DFT results

| crystal | system | theory | remark | result |
|---|---|---|---|---|
| the reaction AlHCl2* → AlHCl* + Cl* on Al/Ir-terminated IrAl(110) | - | optB88-vdW//rev-vdW-DF2 | the same calculation in rev-vdW-DF2 missed its lab check; a bond is so stretched that an adsorbate may be little more than its pieces | energy barrier for the surface reaction from the adsorbed initial state 0.39 eV |
| elementary step SiH2F* + * → SiHF* + H* on NiSi2(111) with Si termination | - | rev-vdW-DF2 | this method missed its lab check | energy barrier for the surface reaction from the adsorbed initial state 0.67 eV |
| reaction RuCp2* → Ru(cyclo[CCHCHCHCH])(Cp)* + H* on Al-terminated RuAl(100) precovered with 5.0 C2H5 per nm² | in-plane cell area 1.61 nm² | optB88-vdW//rev-vdW-DF2 | the same calculation in rev-vdW-DF2 missed its lab check on clean surfaces' barriers | energy barrier for the surface reaction from the adsorbed initial state 2.11 eV; ETS − E(gas-phase reactant) 1.46 eV; change in transition-state energy from the clean surface, with both energies relative to the gas 1.12 eV |
| reaction RuO(Cp)* → Ru(Cp)* + O* on Ru(10-11) | - | optB88-vdW//rev-vdW-DF2 | the same calculation in rev-vdW-DF2 missed its lab check | energy barrier for the surface reaction from the adsorbed initial state 0.15 eV |
| cyclo[CCCH2CHCHCHCH2CH]_ads → cyclo[CCCH2CHCHCCH2CH]_ads + H_ads at the rhodium (111) surface | - | RPBE//rev-vdW-DF2 | - | energy barrier for the surface reaction from the adsorbed initial state 0.79 eV |
| the reaction TiF3* → TiF2* + F* on Si-terminated C49-TiSi2(021) (axes a < c < b) | - | optB88-vdW//rev-vdW-DF2 | the same calculation in rev-vdW-DF2 missed its lab check; the surface itself rearranges | energy barrier for the surface reaction from the adsorbed initial state 0.73 eV |
| Si2H6* -> SiH3SiH2* + H* on IrSi(011) with Si termination, in the b < a < c setting | - | rev-vdW-DF2 | this method missed its lab check; it probably has a faster way to split | energy barrier for the surface reaction from the adsorbed initial state 0.24 eV; ETS − E(gas-phase reactant) -0.21 eV |
| H elimination from adsorbed cyclo[CH2CH2CH2CH2CH2CH] to adsorbed cyclo[CH2CH2CH2CH2CHCH] plus adsorbed H on the Al-terminated Al3Ti(110) surface | - | optB88-vdW//rev-vdW-DF2 | the same calculation in rev-vdW-DF2 missed its lab check | energy barrier for the surface reaction from the adsorbed initial state 1.29 eV |
| reaction SiI* → I* + Si* on Si-terminated ZrSi2(021) (axes c < a < b) | - | rev-vdW-DF2 | this method missed its lab check | energy barrier for the surface reaction from the adsorbed initial state 0.35 eV |
| the reaction MoO2(NH)Br* → MoO2(HBr)N* on Mo/N-terminated β-Mo2N(001) | - | rev-vdW-DF2 | this method missed its lab check; the program warned about an electronic state; a reactant or product has no intact minimum | energy barrier for the surface reaction from the adsorbed initial state 2.40 eV |
| the reaction Si2H6* → 2 SiH3* on Mo(110) precovered with 10.7 O per nm² | 1.12 nm² cell | r2SCAN+rVV10//rev-vdW-DF2 | the same calculation in rev-vdW-DF2 missed its lab check on clean surfaces' barriers; the layer rearranges into a higher form than its reference, and a lower one may exist; an adsorbate has partly split; an adsorbed state may be short-lived; it may split as it lands; the layer has a lower arrangement that the search missed | energy barrier for the surface reaction from the adsorbed initial state 0.64 eV |
| elementary step CH3CCH* + * → CH2CCH* + H* on TaSi2(10-12) with Si termination | - | optB88-vdW//rev-vdW-DF2 | the same calculation in rev-vdW-DF2 missed its lab check | energy barrier for the surface reaction from the adsorbed initial state 0.74 eV; ETS − E(gas-phase reactant) -1.72 eV |